DFT results

An O atom (neighbours Zn at 1.90 Å (which has 3 O), Ga at 1.93 Å (4 O), Zn at 1.95 Å (4 O), Zn at 2.21 Å (4 O); 2.63 Å from the defect) at an O vacancy holding one H (charge +1; as H on metal; the missing O was bonded to 1 Ga and 3 Zn; nearest metals Ga at 1.7 Å, Zn at 2.1 Å, Zn at 2.4 Å, Zn at 2.8 Å and Zn at 3.3 Å) in amorphous 1:3:6 indium-gallium-zinc oxide was studied in LAK on r²SCAN geometries (remark: such values missed their lab check; a learned potential made the glass), where its nuclear quadrupole coupling constant C_Q of ¹⁷O equals 3.65 MHz and its quadrupole asymmetry parameter η equals 0.43.
An O atom (bonded to 1 In, 1 Ga and 1 Zn; 2.54 Å from the defect) at interstitial H (charge -1; as H on metal; nearest metals Zn at 1.7 Å, In at 1.8 Å, In at 2.8 Å, Ga at 3.3 Å and Zn at 3.5 Å) in amorphous InGaZnO4 quenched at 3 K/ps was studied in LAK on r²SCAN geometries (remark: such values missed their lab check; a learned potential made the glass; usually not the lowest form at this charge), where its nuclear quadrupole coupling constant C_Q of ¹⁷O equals 5.10 MHz.
Within HSE06 on r²SCAN geometries, an O atom (bonded to 1 In, 1 Ga and 1 Zn; 3.75 Å from the defect) at an O vacancy (charge +2; the missing O was bonded to 3 Ga; nearest metals Ga at 2.3 Å, Ga at 2.6 Å, Ga at 2.8 Å, Ga at 2.8 Å and Zn at 2.9 Å) in amorphous 1:3:2 indium-gallium-zinc oxide (remark: such values missed their lab check; a learned potential made the glass) is found to have a nuclear quadrupole coupling constant C_Q of ¹⁷O of 5.33 MHz.
An O atom (bonded to 2 In and 1 Ga; 3.04 Å from the defect) at interstitial H (charge -1; as a hydroxyl; nearest metals Ga at 2.4 Å, Ga at 2.5 Å, In at 2.6 Å, Zn at 3.0 Å and In at 3.1 Å) in amorphous 5:1:3 indium-gallium-zinc oxide was studied in DFT (r2SCAN) (remark: such values missed their lab check; a learned potential made the glass; it may ionize in a larger cell; metals trap two of the electrons, and in HSE06 such forms are almost never as stable as charge +1; includes a lasting rearrangement of the glass), where its nuclear quadrupole coupling constant C_Q of ¹⁷O equals 5.44 MHz and its quadrupole asymmetry parameter η equals 0.46.
An O atom (bonded to 2 In, 1 Ga and 1 Zn at 1.87 to 2.26 Å) in amorphous 5:1:6 indium-gallium-zinc oxide (quenched, defect-free, sample ID 2) was studied in HSE06 on r²SCAN geometries (remark: such values missed their lab check; a learned potential made the glass), where its nuclear quadrupole coupling constant C_Q of ¹⁷O equals -2.21 MHz.
An O atom (bonded to 3 Ga; 3.19 Å from the defect) at an O vacancy holding one H (charge -1; as H on metal; the missing O was bonded to 3 Ga; nearest metals Ga at 1.6 Å, Ga at 1.9 Å, Ga at 2.4 Å, Ga at 3.2 Å and Ga at 3.5 Å) in amorphous Ga2O3 was studied in LAK on r²SCAN geometries (remark: such values missed their lab check; a learned potential made the glass; metals trap two of the electrons, and in HSE06 such forms are almost never as stable as charge +1), where its nuclear quadrupole coupling constant C_Q of ¹⁷O equals 5.02 MHz.
Within HSE06 on r²SCAN geometries, an O atom (bonded to 3 In and 1 Ga at 2.02 to 2.27 Å) in amorphous 2:1:1 indium-gallium-zinc oxide (quenched, defect-free, sample ID 2) (remark: such values missed their lab check; a learned potential made the glass) is found to have a nuclear quadrupole coupling constant C_Q of ¹⁷O of -3.75 MHz.
Within HSE06 on r²SCAN geometries, an O atom (bonded to 3 In at 2.05 to 2.19 Å) in amorphous In2O3 (defect-free, quenched sample 3) (remark: such values missed their lab check; a learned potential made the glass) is found to have a nuclear quadrupole coupling constant C_Q of ¹⁷O of 5.09 MHz.